Q: What does r2SCAN on HSE06 geometries give for Os on Al's site in wurtzite AlN in P63mc (charge -2, spin 3/2, about C3v symmetry, nucleus: N with 4 Al at 1.87 to 1.91 Å, 3.51 Å from the atom with the most spin, mean of 6 alike) (remark: in a test radical the isotropic part was over 25% off the all-electron value)?
A: The isotropic ¹⁴N hyperfine coupling a is 1.84 MHz and the axial ¹⁴N hyperfine coupling b (A∥ = a + 2b) is 0.32 MHz.

Task: estimate the transition-state theory on PBEsol result for a single Co adatom on Al(111) with 0.25 ML Ru substituted into the top layer (remark: not checked against measurements; a lower site may have been missed; the adatom is metastable, as it's lower once it enters or rearranges the surface; functionals disagree on its spin; the added element's arrangement is assumed; the prefactor is assumed, and may be tenfold off).
Answer: rate per path of exchange with a surface atom (25 °C) 4e+08 s⁻¹, rate per path of exchange with a surface atom (100 °C) 3.5e+09 s⁻¹, rate per path of exchange with a surface atom (250 °C) 4.4e+10 s⁻¹ and rate per path of exchange with a surface atom (400 °C) 2e+11 s⁻¹